Simulation summary

Within ωB97X-D3(BJ), gaseous FeO2⁻ (sextet, anion of: iron dioxide) (remark: a ground state's spin is unsure) is found to have a distance from the iron centre to a ligand oxygen atom of 1.695 Å and a bond angle ∠(O–Fe–O) of 157 degrees.

The reaction 1/2 H2(g) → H(surface) on H/Ir(111) with 15.7 H atoms nm⁻² adsorbed on the originally clean surface (0.76 nm² slab cell) was studied in RPBE//r2SCAN+rVV10 (remark: r2SCAN+rVV10 missed its lab check), where its mean differential reaction energy over the range from zero to this coverage equals -0.20 eV and its mean reaction energy between 11.8 nm⁻² and this coverage equals -0.01 eV.

Within B2GP-PLYP-D3(BJ)//ωB97X-D3(BJ), RuH₂Cl → RuHCl + H (gas phase) (remark: not checked against measurements; a species has a lower, rearranged form; a ground state's spin is unsure) is found to have a bond dissociation energy (BDE) at 0 K of 2.49 eV.

Within hybrid DFT (HSE06), a substitutional Mg impurity at the Ge site in zinc-blende Ge₀.₅Si₀.₅ (chemically ordered model, uncharged defect, 2 unpaired e⁻) (remark: rough, as its electronic state depends on the k-points) is found to have an on-site force constant of Mg along the softest direction of 5.2 eV/Å², an on-site IFC of Mg (intermediate axis) of 5.2 eV/Å² and an on-site force constant of Mg along the stiffest direction of 8.5 eV/Å².

Within DFT (PBEsol), the band of the twist of SiH2 bonded to I and O (mixed with the rock of SiH2 bonded to I and O; one mode per cell) at the reacting site after the step O-H* + SiH2I2 → O-SiH2I* + HI on α-cristobalite SiO2(101) with 4.9 single silanols per nm² (1.6 nm² cell) (remark: not checked against measurements; the product may have lower forms) is found to have an absolute IR intensity A per cell (E-field perpendicular to the surface) of 1.2 km/mol.

Within hybrid DFT (HSE06), ZrO₂ in the polar orthorhombic Pca2_1 structure with Al replacing 3.12% and Y replacing 3.12% of the cations, charge-balanced by vacancies on 1.56% of the O sites (at zero stress, single quasirandom Zr₃₀AlYO₆₃ supercell without domain walls, tensor axes: 1 long axis, 3 along P (P = 0 in fluorite)) (remark: not checked against measurements) is found to have a stiffness coefficient C44 of 80 GPa, a stiffness coefficient C55 of 63 GPa and a stiffness coefficient C66 of 104 GPa.

Within r2SCAN+rVV10, a free-standing (211) film of 4 cation layers cut from antipolar orthorhombic (Pbca) Hf0.5Zr0.5O2 (indexed on a 10.0 × 5.2 × 5.1 Å cell, Hf and Zr in alternate planes, bare) (remark: not checked against measurements; the k-mesh can miss a band edge) is found to have a depth of the valence band maximum below the higher of the two surface vacuum levels of 7.08 eV, a depth of the valence band maximum below the lower of the two surface vacuum levels of 7.05 eV, an electron affinity (E_vac − EC), higher-E_vac face of 2.98 eV, an E_vac − E_CBM on the side where the vacuum level is lower of 2.95 eV and a computed band gap (counting any surface states) of 4.1 eV.

A substitutional F impurity at the O site in ferroelectric LiNbO₃ (R3c) was studied in DD-RSH-CAM (remark: a further charge may be stable; this method missed its lab check), where its highest stable charge state equals 1 e and its minimum stable charge state equals 0.00 e.

An O atom (bonded to 1 In and 2 Ga at 1.81 to 2.38 Å) in amorphous indium gallium zinc oxide with an atomic ratio of In:Ga:Zn = 1:2:1 (sample 3, generated by quenching, no defect introduced) was studied in r2SCAN with semicore states (remark: such values missed their lab check; a learned potential made the glass), where its oxygen-17 quadrupolar coupling C_Q equals 5.79 MHz.

an isolated pair of neutral Na and Y atoms (lowest electronic state found, relative to the separate atoms) was studied in scalar-relativistic r2SCAN (remark: not checked against measurements), where its interaction potential at an internuclear distance of 3 Å equals -0.211 eV.

An ordered monolayer of the phosphonic acid C10H6F17O3P (R-PO(OH)2 → RPO3H* + H*, R = 1H,1H,2H,2H-perfluorodecyl, H* on a surface anion) on bare (0001) surface of α-Al₂O₃ (Γ = 2.04 molecules nm⁻², 2/cell) was studied in rev-vdW-DF2 (remark: not checked against measurements; protons moved, so the layer isn't quite the equation's product; includes a rearrangement of the surface), where its SAM formation energy per molecule vs the unfunctionalized surface and gas-phase precursor (negative if exothermic) equals -4.73 eV and its grafting energy per unit area from the vapour onto the ungrafted surface (negative = favourable) equals -9.7 eV/nm².

Within DFT (r2SCAN), an In atom (bonded to 5 O; 3.02 Å from the defect) at interstitial H (charge +1; as a hydroxyl; nearest metals Ga at 2.5 Å, Zn at 2.6 Å, In at 2.7 Å, Zn at 2.8 Å and In at 3.0 Å) in amorphous indium gallium zinc oxide with an atomic ratio of In:Ga:Zn = 2:1:1 (remark: not checked against measurements; a learned potential made the glass; includes a lasting rearrangement of the glass; without the cell's charged background, about 0.2 eV higher per unit of positive charge; with the core hole its sign may differ) is found to have an initial-state ΔBE(In 1s) vs. the In mean in the defect-free film of 0.16 eV and an initial-state In 1s core-level binding energy shift relative to the same atom in the defect-free structure of 0.42 eV.

Within ωB97M-V/SMD//B3LYP-D4, the second transition state in the aqueous cleavage of the Si-Si bond of Si(OH)-Si under the dimer of a nine-atom cage cut from Si(100) and capped with H (a cluster model of silicon) by OH⁻ (3 further explicit waters, etchant at 1 mol/L, associative path; at this point: Si-Si breaks) is found to have a bond order (Wiberg) of the Si–Si linkage to the departing fragment of 0.32, an IAO charge on the central Si atom of 0.98 e and a charge of the departing Si atom in the intrinsic atomic orbital basis of -0.24 e.

the gas-phase reaction CH3CH2OH + cyclo[NHSiH2NHSiH2] → CH3CH2OSiH2NHSiH2NH2 (second reactant: a molecular model of a silazane ring of two Si; surface modeled: silicon nitride) was studied in PBE0-D3(BJ)//ωB97X-D3(BJ) (remark: not checked against measurements; a structure keeps a stray imaginary mode), where its 298 K reaction enthalpy equals -135.9 kJ mol⁻¹.

CH3C(CH)OH adsorbed on Rh(211) was studied in RPBE//rev-vdW-DF2 (remark: the same calculation in rev-vdW-DF2 missed its lab check), where its formation energy referenced to gas-phase CH₄, H₂O and H₂ equals 3.30 eV.

gaseous SbEtCl (name: chloro(ethyl)antimony) was studied in ωB97M-V//ωB97X-D3(BJ) (remark: not checked against measurements), where its adiabatic electron affinity Eea equals 1.45 eV.

Within r2SCAN with semicore states, an O atom (bonded to 1 Ga and 2 Zn at 1.81 to 2.00 Å) in non-crystalline InGaZnO₄ (sample 7, generated by quenching, no defect introduced) (remark: such values missed their lab check; a learned potential made the glass) is found to have an oxygen-17 quadrupolar coupling C_Q of 4.28 MHz.

the F⁻ + CF₂ dissociation channel of isolated CF₃⁻ was studied in ωB97M-V//ωB97X-D3(BJ) (remark: not checked against measurements), where its reaction energy for dissociation at 0 K equals 2.03 eV.

the reaction dmap* → CH3N(CH3)CH2C(CH3)O* + H* on Ni/Si-terminated NiSi(111) precovered with 10.4 O per nm² (1.16 nm² cell, dmap: 1-dimethylamino-2-propoxide) was studied in RPBE//rev-vdW-DF2 (remark: the surface itself rearranges; the layer rearranges into a lower form than its reference; the layer has a lower arrangement that the search missed; the search may have missed a lower arrangement of the layer; may include a further rebuilding of the surface), where its Ea,rev (from separately adsorbed products) equals 2.03 eV.

Within PBE0-D3(BJ), the gas-phase reaction Si(NMe2)3(OtBu) → Si(NMe2)3(OH) + Me2C=CH2 (remark: not checked against measurements) is found to have a ΔH_298K for the reaction of 65.7 kJ mol⁻¹ and a reaction entropy at a temperature of 298 K and a pressure of 1 bar of 201 J/(mol K).

An inhibitor layer of (diethylamino)trimethylsilane (bound by SiMe3(NEt2) → SiC7H18N* + ½ H2) on clean (100) surface of TiN (grafting density 0.6 molecules/nm², 1.78 nm² simulation cell) was studied in r2SCAN+rVV10 (remark: this layer may not form), where its fraction of the surface shadowed by the molecules' van der Waals spheres equals 0.27, its diameter of the largest pinhole in the layer equals 10.4 Å and its mean height of the topmost atoms of the molecules above the surface equals 5.6 Å.

Within DFT (r2SCAN), the complex formed by the C self-interstitial and a substitutional B impurity at the Si site in 4H-CSi (P6₃mc) (4H polytype, charge +1, Cs symmetry, local vibrational mode: the 3rd highest of 5) is found to have a harmonic frequency ω of 1064 cm-1 and a harmonic LVM frequency for ¹⁰B instead of ¹¹B at the defect B site of 1091 cm-1.

diffusion of the Si vacancy in bulk tetragonal MoSi2 was studied in RPBE+D4 (remark: the same calculation in r2SCAN missed its lab check), where its migration barrier Em equals 0.63 eV.

aqueous [Ti(C10H12N2O8)(H2O)] (distorted pentagonal bipyramidal, singlet, ligand bound by 2 amine N and 4 carboxyl O; ligand, in any protonation state: ethylenediaminetetraacetate) was studied in ωB97M-V/SMD//B3LYP-D4 with no outer waters, where its lowest titanium–carboxyl oxygen Wiberg bond order equals 0.56, its largest titanium–carboxyl oxygen Wiberg bond order equals 0.68, its lowest Wiberg bond order from Ti to the ligand's amine N equals 0.38, its highest Wiberg bond order from Ti to the ligand's amine N equals 0.39 and its WBI for the Ti–O_water bond equals 0.39.

the reaction CH3OH* + Br* → CH3O* + HBr* on Mo(321) was studied in optB88-vdW//rev-vdW-DF2 (remark: not checked against measurements), where its reaction energy for separately adsorbed reactants and products equals 0.99 eV.

the gas-phase reaction Y(vinyl)3 → Y(vinyl)2 + vinyl was studied in a collision-limit estimate on CCSD(T)//PBE0-D3(BJ) (remark: not checked against measurements), where its log10(k∞,max/s⁻¹) at 200 °C equals -18.9, its log10(k∞,max/s⁻¹) at 300 °C equals -12.3 and its log10(k∞,max/s⁻¹) at 400 °C equals -7.6.

Within ωB97M-V//ωB97X-D3(BJ), the gas-phase dissociative ionization e⁻ + GaMe3(CO) → GaMe2(CO) + CH3⁺ + 2 e⁻ (remark: not checked against measurements) is found to have a reaction threshold energy from thermochemistry at 0 K of 12.80 eV.

The etch step (*Ge)GeF3 + HF(g) → *GeH + GeF4(g) (HF breaking the last Ge-Ge back bond; once the site has reacted with 2 HF) on Ge(100)-2×1 with the dangling bond of every dimer atom saturated by one H (A_cell = 1.28 nm²) was studied in r2SCAN+rVV10, where its difference in outward supercell dipole between the transition state and the starting surface (TS minus surface) equals -0.07 e Å, its Hirshfeld charge on the reacting F atom at the transition state equals -0.16 e and its Hirshfeld charge on the reacting H atom at the transition state equals 0.03 e.

An O atom (bonded to 4 In; 3.02 Å from the defect) at an O vacancy holding two H (charge 0; as two H on metals; the missing O was bonded to 2 In and 2 Zn; nearest metals In at 2.1 Å, Zn at 2.2 Å, Zn at 2.3 Å, In at 2.3 Å and Zn at 3.3 Å) in amorphous ternary oxide containing indium and zinc in a mole ratio of 2 to 1 was studied in LAK on r2SCAN geometries (remark: such values missed their lab check; a learned potential made the glass), where its oxygen-17 quadrupolar coupling C_Q equals -2.23 MHz.

Interstitial H paired with Ru substituting for Cu in Cu (Fm-3m) (4.01 Å pair in a 108-site cell, 1 host atom common to both first shells, H–Cu coordination number 6) was studied in PBEsol on rescaled r2SCAN geometries (remark: not checked against measurements), where its binding energy (positive for attraction) equals 0.037 eV.

An O atom (bonded to 2 Si at 1.61 Å with an angle of 160°; 3.1 Å from the defect's centre; 4.1 Å into the amorphous SiO2 from the interface at the Si face (0001) of 4H-SiC) at a C dangling bond (backed by three Si, a C adatom over a second-layer C) with added F (charge 0; 1.1 Å into the amorphous SiO2 from the interface at the Si face (0001) of 4H-SiC) in a stack of 4H-SiC with SiO₂ films on its polar faces was studied in r2SCAN ΔSCF on HSE06 geometries (remark: atoms' shifts narrowly missed their lab check; one small model of the interface), where its O 1s binding energy shift with respect to the same atom without the defect equals -0.21 eV.

Within r2SCAN ΔSCF, a metal with a share of the trapped electrons at interstitial H (charge -1; with two electrons trapped on metals) in amorphous indium gallium zinc oxide with an atomic ratio of In:Ga:Zn = 2:3:1 (remark: not checked against measurements; a learned potential made the glass; without the cell's charged background, about 0.2 eV higher per unit of positive charge; some sites may ionize in a larger cell; some sites include a lasting rearrangement of the glass; most sites are probably less stable than at charge +1) is found to have a Ga 2p ⟨ΔEb⟩ over 7 Ga sites (zero at the mean Ga binding energy of the film without defects) of -0.64 eV, a Ga 2p XPS binding-energy shift from the element's average in the defect-free film (lowest of 7 sites occupied by Ga) of -0.84 eV and a Ga 2p core-level shift (CLS) from the mean Ga 2p BE of the defect-free film, maximum across the 7 sites that are Ga of -0.29 eV.